1. ZrPtGa (P-62c), after r2SCAN structural relaxation: r2SCAN + spin-orbit coupling + Boltzmann transport with a constant mean free path (remark: not checked against measurements) three-axis average of the transverse orbital MR at a field-mean free path product of 100 T nm 2.8 %, three-axis average of the transverse orbital MR at a field-mean free path product of 1000 T nm 91 %, longitudinal orbital magnetoresistance Δρ/ρ at Bℓ = 100 T nm, averaged over three axes 0.95 %, longitudinal orbital magnetoresistance Δρ/ρ at Bℓ = 1000 T nm, averaged over three axes 19 %
2. Ta2OsB2 (P4/mnc), after r2SCAN structural relaxation: r2SCAN + Boltzmann transport with a constant mean free path (remark: not checked against measurements) three-axis average of the transverse orbital MR at a field-mean free path product of 100 T nm 4.1 %, three-axis average of the transverse orbital MR at a field-mean free path product of 1000 T nm 86 %, longitudinal orbital magnetoresistance Δρ/ρ at Bℓ = 100 T nm, averaged over three axes 2.2 %, longitudinal orbital magnetoresistance Δρ/ρ at Bℓ = 1000 T nm, averaged over three axes 33 %
3. LuPd3 (Pm-3m), after r2SCAN structural relaxation: r2SCAN + Boltzmann transport with a constant mean free path (remark: not checked against measurements) three-axis average of the transverse orbital MR at a field-mean free path product of 100 T nm 0.85 %, three-axis average of the transverse orbital MR at a field-mean free path product of 1000 T nm 24 %, longitudinal orbital magnetoresistance Δρ/ρ at Bℓ = 100 T nm, averaged over three axes 0.32 %, longitudinal orbital magnetoresistance Δρ/ρ at Bℓ = 1000 T nm, averaged over three axes 10 %
4. YAu2 (I4/mmm), after r2SCAN structural relaxation: r2SCAN + spin-orbit coupling + Boltzmann transport with a constant mean free path (remark: not checked against measurements) three-axis average of the transverse orbital MR at a field-mean free path product of 100 T nm 0.43 %, three-axis average of the transverse orbital MR at a field-mean free path product of 1000 T nm 20 %, longitudinal orbital magnetoresistance Δρ/ρ at Bℓ = 100 T nm, averaged over three axes 0.25 %, longitudinal orbital magnetoresistance Δρ/ρ at Bℓ = 1000 T nm, averaged over three axes 12 %
5. La3ZrSb5 (P6_3/mcm), after r2SCAN structural relaxation: r2SCAN + Boltzmann transport with a constant mean free path (remark: not checked against measurements; without dispersion, so weakly bound layers or chains may lie too far apart) three-axis average of the transverse orbital MR at a field-mean free path product of 100 T nm 4.1 %, three-axis average of the transverse orbital MR at a field-mean free path product of 1000 T nm 55 %, longitudinal orbital magnetoresistance Δρ/ρ at Bℓ = 100 T nm, averaged over three axes 2.6 %, longitudinal orbital magnetoresistance Δρ/ρ at Bℓ = 1000 T nm, averaged over three axes 27 %
6. YPd2Sn (Fm-3m), after r2SCAN structural relaxation: r2SCAN + Boltzmann transport with a constant mean free path (remark: not checked against measurements; the lattice has imaginary phonons at 295 K in one or more functionals) three-axis average of the transverse orbital MR at a field-mean free path product of 100 T nm 1.4 %, three-axis average of the transverse orbital MR at a field-mean free path product of 1000 T nm 39 %, longitudinal orbital magnetoresistance Δρ/ρ at Bℓ = 100 T nm, averaged over three axes 1.1 %, longitudinal orbital magnetoresistance Δρ/ρ at Bℓ = 1000 T nm, averaged over three axes 26 %
7. Y5Ge3 (P6_3/mcm), after r2SCAN structural relaxation: r2SCAN + Boltzmann transport with a constant mean free path (remark: not checked against measurements) three-axis average of the transverse orbital MR at a field-mean free path product of 100 T nm 2.0 %, three-axis average of the transverse orbital MR at a field-mean free path product of 1000 T nm 42 %, longitudinal orbital magnetoresistance Δρ/ρ at Bℓ = 100 T nm, averaged over three axes 0.87 %, longitudinal orbital magnetoresistance Δρ/ρ at Bℓ = 1000 T nm, averaged over three axes 13 %
8. TaRhTe4 (Pmn21), r2SCAN structure, axes a < b < c: r2SCAN + spin-orbit coupling + Boltzmann transport with a constant mean free path (remark: not checked against measurements; without dispersion, so weakly bound layers or chains may lie too far apart; its Fermi surface is small, so slight doping could change this greatly) three-axis average of the transverse orbital MR at a field-mean free path product of 100 T nm 5.2 %, three-axis average of the transverse orbital MR at a field-mean free path product of 1000 T nm 160 %, longitudinal orbital magnetoresistance Δρ/ρ at Bℓ = 100 T nm, averaged over three axes 1.2 %, longitudinal orbital magnetoresistance Δρ/ρ at Bℓ = 1000 T nm, averaged over three axes 8.0 %
9. Pd5HgP (P4/mmm), r2SCAN structure: LAK + Boltzmann transport with a constant mean free path (remark: not checked against measurements) three-axis average of the transverse orbital MR at a field-mean free path product of 100 T nm 1.4 %, three-axis average of the transverse orbital MR at a field-mean free path product of 1000 T nm 43 %, longitudinal orbital magnetoresistance Δρ/ρ at Bℓ = 100 T nm, averaged over three axes 0.71 %, longitudinal orbital magnetoresistance Δρ/ρ at Bℓ = 1000 T nm, averaged over three axes 17 %
10. Zr2Ni12P7 (P-6), after r2SCAN structural relaxation: HSE06 + Boltzmann transport with a constant mean free path (remark: not checked against measurements) three-axis average of the transverse orbital MR at a field-mean free path product of 100 T nm 2.5 %, three-axis average of the transverse orbital MR at a field-mean free path product of 1000 T nm 64 %, longitudinal orbital magnetoresistance Δρ/ρ at Bℓ = 100 T nm, averaged over three axes 0.79 %, longitudinal orbital magnetoresistance Δρ/ρ at Bℓ = 1000 T nm, averaged over three axes 17 %
11. YPt2Sn (P6_3/mmc), after r2SCAN structural relaxation: r2SCAN + spin-orbit coupling + Boltzmann transport with a constant mean free path (remark: not checked against measurements) three-axis average of the transverse orbital MR at a field-mean free path product of 100 T nm 1.2 %, three-axis average of the transverse orbital MR at a field-mean free path product of 1000 T nm 42 %, longitudinal orbital magnetoresistance Δρ/ρ at Bℓ = 100 T nm, averaged over three axes 0.73 %, longitudinal orbital magnetoresistance Δρ/ρ at Bℓ = 1000 T nm, averaged over three axes 23 %
12. Nb3Te4 (P6_3/m), after r2SCAN structural relaxation: HSE06 + Boltzmann transport with a constant mean free path (remark: not checked against measurements; without dispersion, so weakly bound layers or chains may lie too far apart) three-axis average of the transverse orbital MR at a field-mean free path product of 100 T nm 2.1 %, three-axis average of the transverse orbital MR at a field-mean free path product of 1000 T nm 88 %, longitudinal orbital magnetoresistance Δρ/ρ at Bℓ = 100 T nm, averaged over three axes 1.3 %, longitudinal orbital magnetoresistance Δρ/ρ at Bℓ = 1000 T nm, averaged over three axes 44 %
13. IrSn2 (Fm-3m), after r2SCAN structural relaxation: PBEsol + Boltzmann transport with a constant mean free path (remark: not checked against measurements) three-axis average of the transverse orbital MR at a field-mean free path product of 100 T nm 1.5 %, three-axis average of the transverse orbital MR at a field-mean free path product of 1000 T nm 25 %, longitudinal orbital magnetoresistance Δρ/ρ at Bℓ = 100 T nm, averaged over three axes 1.7 %, longitudinal orbital magnetoresistance Δρ/ρ at Bℓ = 1000 T nm, averaged over three axes 23 %
14. Ni3Sn-type LaAl3 (P63/mmc), r2SCAN structure: PBEsol + Boltzmann transport with a constant mean free path (remark: not checked against measurements) three-axis average of the transverse orbital MR at a field-mean free path product of 100 T nm 3.3 %, three-axis average of the transverse orbital MR at a field-mean free path product of 1000 T nm 72 %, longitudinal orbital magnetoresistance Δρ/ρ at Bℓ = 100 T nm, averaged over three axes 1.4 %, longitudinal orbital magnetoresistance Δρ/ρ at Bℓ = 1000 T nm, averaged over three axes 28 %
15. SrAu2Si2 (I4/mmm), r2SCAN structure: r2SCAN + spin-orbit coupling + Boltzmann transport with a constant mean free path (remark: not checked against measurements) three-axis average of the transverse orbital MR at a field-mean free path product of 100 T nm 0.69 %, three-axis average of the transverse orbital MR at a field-mean free path product of 1000 T nm 25 %, longitudinal orbital magnetoresistance Δρ/ρ at Bℓ = 100 T nm, averaged over three axes 0.21 %, longitudinal orbital magnetoresistance Δρ/ρ at Bℓ = 1000 T nm, averaged over three axes 9.3 %
16. TaNiTe2 (Pmna), r2SCAN-optimized geometry, lattice parameters a > b > c: PBEsol + Boltzmann transport with a constant mean free path (remark: not checked against measurements; without dispersion, so weakly bound layers or chains may lie too far apart) three-axis average of the transverse orbital MR at a field-mean free path product of 100 T nm 2.9 %, three-axis average of the transverse orbital MR at a field-mean free path product of 1000 T nm 63 %, longitudinal orbital magnetoresistance Δρ/ρ at Bℓ = 100 T nm, averaged over three axes 0.83 %, longitudinal orbital magnetoresistance Δρ/ρ at Bℓ = 1000 T nm, averaged over three axes 13 %
17. Sc3RuC4 (C2/m), r2SCAN-relaxed structure, b < c < a: LAK + Boltzmann transport with a constant mean free path (remark: not checked against measurements) three-axis average of the transverse orbital MR at a field-mean free path product of 100 T nm 2.0 %, three-axis average of the transverse orbital MR at a field-mean free path product of 1000 T nm 53 %, longitudinal orbital magnetoresistance Δρ/ρ at Bℓ = 100 T nm, averaged over three axes 0.95 %, longitudinal orbital magnetoresistance Δρ/ρ at Bℓ = 1000 T nm, averaged over three axes 16 %
18. LuAgSn (P6_3mc), after r2SCAN structural relaxation: r2SCAN + Boltzmann transport with a constant mean free path (remark: not checked against measurements) three-axis average of the transverse orbital MR at a field-mean free path product of 100 T nm 0.97 %, three-axis average of the transverse orbital MR at a field-mean free path product of 1000 T nm 67 %, longitudinal orbital magnetoresistance Δρ/ρ at Bℓ = 100 T nm, averaged over three axes 0.13 %, longitudinal orbital magnetoresistance Δρ/ρ at Bℓ = 1000 T nm, averaged over three axes 4.9 %
19. gamma-CuTi-type ZrAg, after r2SCAN structural relaxation: LAK + Boltzmann transport with a constant mean free path (remark: not checked against measurements) three-axis average of the transverse orbital MR at a field-mean free path product of 100 T nm 0.38 %, three-axis average of the transverse orbital MR at a field-mean free path product of 1000 T nm 20 %, longitudinal orbital magnetoresistance Δρ/ρ at Bℓ = 100 T nm, averaged over three axes 0.24 %, longitudinal orbital magnetoresistance Δρ/ρ at Bℓ = 1000 T nm, averaged over three axes 10 %
20. YNiGe3 (Cmmm), r²SCAN geometry, a < c < b setting: PBEsol + Boltzmann transport with a constant mean free path (remark: not checked against measurements) three-axis average of the transverse orbital MR at a field-mean free path product of 100 T nm 2.4 %, three-axis average of the transverse orbital MR at a field-mean free path product of 1000 T nm 63 %, longitudinal orbital magnetoresistance Δρ/ρ at Bℓ = 100 T nm, averaged over three axes 0.95 %, longitudinal orbital magnetoresistance Δρ/ρ at Bℓ = 1000 T nm, averaged over three axes 17 %
21. Mg2Ir5B2As (P4/mbm), r2SCAN structure: HSE06 + Boltzmann transport with a constant mean free path (remark: not checked against measurements) three-axis average of the transverse orbital MR at a field-mean free path product of 100 T nm 4.2 %, three-axis average of the transverse orbital MR at a field-mean free path product of 1000 T nm 76 %, longitudinal orbital magnetoresistance Δρ/ρ at Bℓ = 100 T nm, averaged over three axes 3.2 %, longitudinal orbital magnetoresistance Δρ/ρ at Bℓ = 1000 T nm, averaged over three axes 45 %
22. Pt3Bi2S2 (I2_13), after r2SCAN structural relaxation: PBEsol + Boltzmann transport with a constant mean free path (remark: not checked against measurements) three-axis average of the transverse orbital MR at a field-mean free path product of 100 T nm 1.3 %, three-axis average of the transverse orbital MR at a field-mean free path product of 1000 T nm 49 %, longitudinal orbital magnetoresistance Δρ/ρ at Bℓ = 100 T nm, averaged over three axes 0.65 %, longitudinal orbital magnetoresistance Δρ/ρ at Bℓ = 1000 T nm, averaged over three axes 22 %
23. Al6Re (Cmcm), geometry optimized at the r²SCAN level, axis convention b < a < c: r2SCAN + spin-orbit coupling + Boltzmann transport with a constant mean free path (remark: not checked against measurements) three-axis average of the transverse orbital MR at a field-mean free path product of 100 T nm 1.5 %, three-axis average of the transverse orbital MR at a field-mean free path product of 1000 T nm 36 %, longitudinal orbital magnetoresistance Δρ/ρ at Bℓ = 100 T nm, averaged over three axes 0.53 %, longitudinal orbital magnetoresistance Δρ/ρ at Bℓ = 1000 T nm, averaged over three axes 12 %
24. LuPdAl (P-62m), r2SCAN structure: r2SCAN + Boltzmann transport with a constant mean free path (remark: not checked against measurements) three-axis average of the transverse orbital MR at a field-mean free path product of 100 T nm 2.4 %, three-axis average of the transverse orbital MR at a field-mean free path product of 1000 T nm 57 %, longitudinal orbital magnetoresistance Δρ/ρ at Bℓ = 100 T nm, averaged over three axes 1.3 %, longitudinal orbital magnetoresistance Δρ/ρ at Bℓ = 1000 T nm, averaged over three axes 25 %